Computed values

| Crystal | Symmetry | Case | Functional | Remark | Substitution energy E_sub [eV] |
|---|---|---|---|---|---|
| 2H-NbS2 | P63/mmc, #194 | Ge atom occupying a Nb lattice site, substituted fraction x = 1/8 | DFT (LDA) | doubtful: it includes the strain energy of another functional's geometry | 4.44 |
| InSnSb | R3m, #160 | Tl atom occupying an In lattice site (site 1 of 2), substituted fraction x = 1/8 | DFT (r2SCAN) | - | 0.02 |
| UCu2Ge2 | I4/mmm, #139 | Hf atom occupying a U lattice site, substituted fraction x = 1/5 | PET-OMat-S (machine-learned potential) | - | 0.05 |
| La2Pt2Ge3 | P21/m, #11 | Si atom occupying a Ge lattice site (3-fold site), substituted fraction x = 1/12 | DFT (r2SCAN) | - | 0.03 |
| Ga5Al2As7 | Imm2, #44 | Si atom occupying a Ga lattice site (site 3 of 3), substituted fraction x = 1/10 | WC | doubtful: it includes the strain energy of another functional's geometry | 1.27 |
| TaTi2C3 | P-3m1, #164 | P atom occupying a C lattice site (next to 3 Ta and 3 Ti), substituted fraction x = 1/12 | hybrid DFT (HSE06) | - | 1.76 |
| HfTe5 | Cmcm, #63 | Bi atom occupying a Hf lattice site, substituted fraction x = 1/6 | DFT-PBEsol | doubtful: it includes the strain energy of another functional's geometry | 3.69 |
| Sc3Si2 | P4/mbm | Al substituting for Si, 1 in 12 | DFT (LDA) | doubtful: it includes the strain energy of another functional's geometry | 1.16 |
| ThIn2PbTe4 | P2/m | Tl substituting for In (site 1 of 2), 1 in 8 | DFT (r2SCAN) | - | -0.44 |
| In2Ga4AlSb7 | Imm2 | Te substituting for Sb (next to 1 Ga and 3 In), 1 in 14 | DFT (r2SCAN) | doubtful | 0.23 |
| NaBeAs | P63/mmc, #194 | Zn atom occupying a Na lattice site, substituted fraction x = 1/8 | rev-vdW-DF2 | doubtful: it includes the strain energy of another functional's geometry | 1.95 |
| YScPd | P31m, #157 | In atom occupying a Sc lattice site, substituted fraction x = 1/9 | MACE-MPA-0 (machine-learned potential) | - | -0.69 |
| Au3Sb2 | R-3m, #166 | Ga atom occupying a Sb lattice site, substituted fraction x = 1/14 | OFR2 | doubtful: it includes the strain energy of another functional's geometry | -0.12 |
| Cr3Si-type Mo3Pt | - | Li atom occupying a Mo lattice site, substituted fraction x = 1/24 | optPBE-vdW | - | 0.57 |
| CaTeO4 | Pbcn | N substituting for O (next to 2 Te), 1 in 32 | hybrid DFT (HSE06) | - | 4.65 |
| Ga3Al2BAs6 | P1, #1 | Si atom occupying an Al lattice site (site 1 of 2), substituted fraction x = 1/4 | r²SCAN+rVV10 | - | 1.85 |
| Mo4S5Se2Te | - | Sb atom occupying a Se lattice site (site 2 of 2) in a sheet, substituted fraction x = 1/8 | DFT (r2SCAN) | - | 2.12 |
| Sb2Te3 | Fdd2, #43 | Pb atom occupying a Sb lattice site, substituted fraction x = 1/12 | hybrid DFT (HSE06) | doubtful: it includes the strain energy of another functional's geometry | -0.45 |
| chalcopyrite CuBSe2 | - | Ge atom occupying a B lattice site, substituted fraction x = 1/8 | DFT (r2SCAN) | - | 1.06 |
| SnBiSe | P3m1, #156 | Pb atom occupying a Bi lattice site (next to 3 Bi and 3 Se), substituted fraction x = 1/8 | PET-OMAD-S (machine-learned potential) | doubtful: it includes the strain energy of another functional's geometry | -0.04 |
| Hf2CSn | R-3m, #166 | vanadium atom occupying a Hf lattice site, substituted fraction x = 1/14 | MACE-MPA-0 (machine-learned potential) | - | 1.09 |
| Zn2HfO4 | Imma, #74 | Sb atom occupying a Zn lattice site (4-fold site), substituted fraction x = 1/8 | MACE-MPA-0 (machine-learned potential) | - | 2.63 |
| CdAl2SnO6 | P-3m1, #164 | Bi atom occupying a Cd lattice site, substituted fraction x = 1/4 | PET-OMat-S (machine-learned potential) | - | -0.22 |
| RuAl2 | I4/mmm, #139 | Co atom occupying an Al lattice site, substituted fraction x = 1/32 | r²SCAN+rVV10 | - | 1.76 |
| In2Al3As4Sb | I-4m2, #119 | S atom occupying an As lattice site (site 2 of 2), substituted fraction x = 1/12 | r²SCAN+D3(BJ) | doubtful: it includes the strain energy of another functional's geometry | 0.35 |
| La3Pt4Zn4 | C2/m, #12 | Ni atom occupying a Zn lattice site, substituted fraction x = 1/12 | DFT (r2SCAN) | - | 0.73 |
| NbRhNi4 | F-43m, #216 | Ta atom occupying a Nb lattice site, substituted fraction x = 1/4 | SevenNet-0 (machine-learned potential) | - | -0.29 |
| MgZnS2 | Pmn21 | Al substituting for Zn, 1 in 16 | DFT (LDA) | doubtful: it includes the strain energy of another functional's geometry | 1.10 |
| PdNiSb | F-43m, #216 | Pb atom occupying a Sb lattice site, substituted fraction x = 1/8 | hybrid DFT (HSE06) | doubtful: it includes the strain energy of another functional's geometry | 0.81 |
| Ge2As2Te5 | P-3m1, #164 | Cd atom occupying a Ge lattice site, substituted fraction x = 1/8 | hybrid DFT (HSE06) | doubtful: it includes the strain energy of another functional's geometry | -0.58 |
| K2PbSeTe | P-1 | Sn substituting for Pb, 1 in 6 | MACE-MPA-0 (machine-learned potential) | - | -0.01 |
| pyrite-type PdN2 | - | Sc atom occupying a Pd lattice site, substituted fraction x = 1/8 | DFT (LDA) | doubtful: it includes the strain energy of another functional's geometry | -3.94 |